## Li6NCl3 (P-3m1), S substituting for Cl (site 1 of 2), 1 in 12
DD-r2SCANH results
remark: doubtful
calculated largest gap near EF: 4.087 eV
total spin moment ms of the cell: 0.000 Bohr magnetons
maximum local spin moment: 0.000 Bohr magnetons

## double perovskite strontium aluminum tantalate (Fm3̄m), silver dopant on a tantalum site (Ag_Ta), site fraction 1/4
DFT (PBEsol) results
calculated largest gap near EF: 2.813 eV
calculated gap between the highest occupied and lowest unoccupied levels: 0.755 eV

## Ag₂Br₄Pb (C2/m), chlorine dopant on a bromine site (Cl_Br) (2-fold site), site fraction 1/16
HISS+SOC results
calculated largest gap near EF: 3.407 eV
calculated gap between the highest occupied and lowest unoccupied levels: 3.407 eV

## AgCs₅O₂Te (P4/mmm), neutral tellurium on the silver site (Te_Ag), 36-atom supercell
hybrid DFT (HSE06) results
calculated largest gap near EF: 1.097 eV
calculated gap between the highest occupied and lowest unoccupied levels: 1.025 eV
total spin moment ms of the cell: 1 Bohr magnetons
maximum local spin moment: 0.265 Bohr magnetons

## CdS₃Sn₂ (Imm2), neutral sulfur vacancy defect (v_S) (4-fold site), 30-atom supercell
hybrid DFT (HSE06) results
calculated largest gap near EF: 1.298 eV
calculated gap between the highest occupied and lowest unoccupied levels: 1.298 eV

## scheelite strontium tungstate, hafnium dopant on a tungsten site (Hf_W), with 25% hafnium
GW (G0W0@r2SCAN) results
remark: doubtful: the cells may differ in a second way, such as a distortion that only some of them made, so their differences needn't come from the stated change
calculated largest gap near EF: 3.804 eV
calculated gap between the highest occupied and lowest unoccupied levels: 1.648 eV

## BaO₇Si₂Zn₂ (Cmcm), germanium dopant on a silicon site (Ge_Si), site fraction 1/4
M06-SX results
calculated largest gap near EF: 5.389 eV
calculated gap between the highest occupied and lowest unoccupied levels: 5.389 eV

## ordered Sn₀.₂₅Si₀.₂₅Ge₀.₅ (P4̄m2), neutral tin on the silicon site (Sn_Si), 32-atom supercell
hybrid DFT (HSE06) results
calculated largest gap near EF: 0.524 eV
calculated gap between the highest occupied and lowest unoccupied levels: 0.524 eV